With DFT-PBEsol, we obtain for GeSi3 (space group P-4m2) (+1.2% biaxial strain in the (100) plane) a strain-induced change in total energy of 3.521 meV per atom and a mean in-plane stress σ_∥ (positive = tensile) of 2.271 GPa.
Calculations on Ge3Si5Sn4 (space group No. 8) (biaxially strained by +3% in the (100) plane) with SevenNet-l3i5 (machine-learned potential) yield a strain-induced change in total energy of 12.22 meV per atom and a mean in-plane stress σ_∥ (positive = tensile) of 2.333 GPa.
With MACE-MPA-0 (machine-learned potential), we obtain for Nb2O8RuV (space group No. 71) (biaxially strained by +2% in the (001) plane, cell otherwise fixed) a strain-induced change in total energy of 14.82 meV per atom and a mean in-plane stress σ_∥ (positive = tensile) of 9.796 GPa.
With rigid-ion Morse (force field), we obtain for scandium aluminate (space group No. 155) (biaxially strained by +1% in the (0001) plane) a strain-induced change in total energy of 2.742 meV per atom and a mean in-plane stress σ_∥ (positive = tensile) of 4.308 GPa.
With SevenNet-l3i5 (machine-learned potential), we obtain for CoMnO6Sr2 (space group No. 225) (-2.4% [110] uniaxial strain) (remark: doubtful) a strain-induced change in total energy of -8.355 meV per atom and a stress along the uniaxial loading direction (positive for tension) of -0.570 GPa.
Calculations on a sheet of Mg4I5Br3 (+1.5% biaxial strain in its plane) with DFT-PBE yield a strain-induced change in total energy of 2.288 meV per atom and a mean normal membrane stress (tension positive) of 0.543 N/m.
Calculations on MgZnO2 (space group Pmn21) (-1.6% uniaxial strain along [001]) with r2SCAN+rVV10 yield a strain-induced change in total energy of 0.975 meV per atom and a stress along the uniaxial loading direction (positive for tension) of -1.609 GPa.
Calculations on Ca2WN2 (space group C2/m) (-1.5% biaxial strain in the (100) plane) with SevenNet-0 (machine-learned potential) yield a strain-induced change in total energy of 3.085 meV per atom and a mean in-plane stress σ_∥ (positive = tensile) of -2.035 GPa.